Computed values

According to r²SCAN+rVV10 with HSE06 band edges, WSTe on MoSe2 has a conduction-band edge of WSTe above that of MoSe₂ of 0.776 eV. According to r²SCAN+rVV10, B-terminated Ta₂B (001) (CuAl2 structure) covered by Y (0001) has a work of interfacial separation per unit area of 3.36 J/m2, a W_adh (upper limit 2 × metal surface energy) of 2.42 J/m2, a contact angle of 0 deg and a separation between the metal and substrate slabs of 1.99 Å. According to HSE06 with spin–orbit coupling, the junction between In₀.₁₈₇₅Al₀.₁₂₅Ga₀.₆₈₇₅As₀.₁₂₅P₀.₈₇₅ and In₀.₉₃₇₅Al₀.₀₆₂₅P, pseudomorphic on AlAs(001) has a conduction-band edge of In₀.₉₃₇₅Al₀.₀₆₂₅P above that of In₀.₁₈₇₅Al₀.₁₂₅Ga₀.₆₈₇₅As₀.₁₂₅P₀.₈₇₅ of -0.273 eV, a valence-band edge of In₀.₁₈₇₅Al₀.₁₂₅Ga₀.₆₈₇₅As₀.₁₂₅P₀.₈₇₅ above that of In₀.₉₃₇₅Al₀.₀₆₂₅P of 0.000 eV, a computed energy gap of In₀.₁₈₇₅Al₀.₁₂₅Ga₀.₆₈₇₅As₀.₁₂₅P₀.₈₇₅ of 1.846 eV and a computed energy gap of In₀.₉₃₇₅Al₀.₀₆₂₅P of 1.574 eV. According to r²SCAN with HSE06's opening, the amorphous SiO₂/largely crystalline HfO₂ stack with an In–Zr oxide layer, 50% In and 50% Zr (remark: a learned potential made the glass) has a computed bandgap (slab calculation) of 4.316 eV. According to HSE06, cubic CdSe (110) covered by cubic CuI (110), fit 2 (remark: this method missed its lab check) has a valence-band edge of CuI above that of CdSe of 0.81 eV and a conduction-band edge of CuI above that of CdSe of 1.97 eV. At the r²SCAN+rVV10 level, the rhombohedral Sb₂TeSe₂ (0001)/cubic C (110) interface shows a shortest interatomic distance across the interface of 2.22 Å. At the r²SCAN+rVV10 level, ZnGa₂O₄ (001) (spinel structure) covered by Fe (110) shows a separation between the metal and substrate slabs of 1.61 Å. At the r²SCAN+rVV10 level, the rhombohedral Ga₂O₃ (0001)/fcc Au (111) interface (remark: an idealized interface; this method failed its lab check) shows a clamped-ion inverse interface capacitance of -1.9 m²/F and an interface contribution to EOT (frozen ions) of -0.7 Å. According to r²SCAN+rVV10, the cubic FeCo (110)/orthorhombic LaInO₃ (100) interface has a shortest interatomic distance across the interface of 1.97 Å and an interfacial dipole of 0.94 eV. According to r2SCAN, Ge in place of Ga at the interface of Pt(001) on GaN(0001) (1.42×10¹⁴ per cm²) (remark: a lone dopant may differ; an idealized interface; this method failed its lab check on Si and Ge) has a ΔSBH for electrons (doped − undoped) of -0.18 eV. According to r²SCAN with hybrid band edges, a film of amorphous Er₀.₆La₀.₄O₁.₅ on GaN (remark: a learned potential made the glass; this method failed a lab check: barrier for electrons; 4f levels left out) has an electron tunneling barrier of 1.861 eV. At the r²SCAN+rVV10 level, the cubic BaF₂ (111)/hexagonal WN (0001) interface (remark: this method missed its lab check) shows an out-of-plane optical permittivity ε∞,⊥ of the film of 2.30. At the dielectric-dependent PBE0 level, a film of amorphous Al₀.₅La₀.₅O₁.₂₉N₀.₁₄ on 4H-SiC (remark: a learned potential made the glass) shows a computed insulator band gap of 5.157 eV. According to r²SCAN with HSE06 band edges, crystalline V₃AlN₄ on an amorphous ZrO₂ substrate, interfacial oxygen 4.5 nm⁻² (remark: a learned potential made the glass; doubtful) has a p-type Schottky barrier of 2.99 eV. At the r²SCAN+rVV10 with HSE06 band edges level, cubic ZnS (110) covered by rhombohedral Ba₃W₂O₉ (11-23) shows a valence-band edge of Ba₃W₂O₉ above that of ZnS of -2.14 eV and a conduction-band edge of Ba₃W₂O₉ above that of ZnS of -0.62 eV. According to r2SCAN, the CaGe–GaAs (100) interface has an energy per unit interface area of -0.36 J/m2. According to r²SCAN+rVV10, the MoSi2-type OsAl₂ (001)/cubic ZnSe (110) interface has an interface separation energy of 1.14 J/m2, a shortest interatomic distance across the interface of 2.44 Å and an interfacial dipole of -1.42 eV. At the r2SCAN level, Nb₃Pt on an amorphous ZrO₂ substrate (remark: a learned potential made the glass; this method failed a lab check: effective work function on HfO₂) shows an effective gate work function φm,eff of 4.039 eV. At the r2SCAN level, the ZrVSi–AlGaN₂ (000-1) interface shows an energy per unit interface area of 0.54 J/m2. According to HSE06 with spin–orbit coupling, the junction between GaP₀.₆₂₅Sb₀.₃₇₅ and In₀.₁₂₅Al₀.₈₇₅As, pseudomorphic on GaAs(001) has a conduction-band edge of In₀.₁₂₅Al₀.₈₇₅As above that of GaP₀.₆₂₅Sb₀.₃₇₅ of -0.227 eV, a valence-band edge of GaP₀.₆₂₅Sb₀.₃₇₅ above that of In₀.₁₂₅Al₀.₈₇₅As of 0.713 eV, a computed energy gap of GaP₀.₆₂₅Sb₀.₃₇₅ of 1.383 eV and a computed energy gap of In₀.₁₂₅Al₀.₈₇₅As of 1.869 eV. According to r²SCAN+rVV10, the hexagonal MgTe (11-20)/pyrochlore La₂Zr₂O₇ (110) interface has an interface separation energy of 0.56 J/m2, a shortest interatomic distance across the interface of 1.95 Å and an interfacial dipole of 1.43 eV. At the r²SCAN+rVV10 with HSE06 band edges level, V(110) on YF3(001) (β-YF3 structure) shows an n-type Schottky barrier of 3.53 eV. At the r²SCAN+rVV10 with HSE06 band edges level, P63/mmc Cr2AlC(0001) on Pbcn CaNb2O6(100) (remark: this method failed a lab check: a barrier's change between two metals on one substrate) shows an n-type Schottky barrier of 4.11 eV and a p-type Schottky barrier of 1.18 eV. According to r²SCAN+rVV10, TiSi₂ (001) (C54 structure) covered by Pt (001) (remark: this method failed its lab check) has a work of interfacial separation per unit area of 5.08 J/m2, a W_adh (upper limit 2 × metal surface energy) of 5.00 J/m2 and a contact angle of 0 deg. At the r²SCAN+rVV10 with HSE06 band edges level, LaOBr (001) (matlockite structure) covered by Pd (111) shows an n-type Schottky barrier of 1.90 eV. According to r²SCAN+rVV10 with HSE06 band edges, rhombohedral RbHoSe₂ (10-14) covered by orthorhombic RuSb₂ (110) (remark: 4f levels left out) has a valence-band edge of RuSb₂ above that of RbHoSe₂ of 0.78 eV and a conduction-band edge of RuSb₂ above that of RbHoSe₂ of -1.26 eV. At the r²SCAN+rVV10 level, I4/mmm XeF2(110) on Pnma YAlO3(001) shows an interface separation energy of 0.54 J/m2, a shortest interatomic distance across the interface of 2.35 Å and an interfacial dipole of -0.72 eV. According to r2SCAN, the CoSi₂–Si (100) interface, with Al segregated at the interface has an energy per unit interface area of 1.18 J/m2. At the r²SCAN+rVV10 with HSE06 band edges level, monoclinic Gd₃BiO₃ (100) covered by cubic CaS (100) (remark: 4f levels left out) shows a valence-band edge of CaS above that of Gd₃BiO₃ of -3.25 eV and a conduction-band edge of CaS above that of Gd₃BiO₃ of -0.48 eV. According to r²SCAN+rVV10 with HSE06 band edges, α-BaCu₂S₂ (101) covered by tetragonal K₂PdCl₄ (100) has a valence-band edge of K₂PdCl₄ above that of BaCu₂S₂ of -1.55 eV and a conduction-band edge of K₂PdCl₄ above that of BaCu₂S₂ of -0.53 eV. At the r²SCAN+rVV10 level, Pnma TlF3(101) on P-1 HfZrO4(001) [baddeleyite (001)] shows an interface separation energy of 2.03 J/m2, a shortest interatomic distance across the interface of 2.06 Å and an interfacial dipole of 0.44 eV. At the r²SCAN+rVV10 with HSE06 band edges level, cubic InAs (111)A contacted by orthorhombic TiGe₂ (010) (remark: this method failed a lab check: a barrier's change between two metals on one substrate) shows an n-type Schottky barrier of -0.22 eV and a p-type Schottky barrier of 0.51 eV.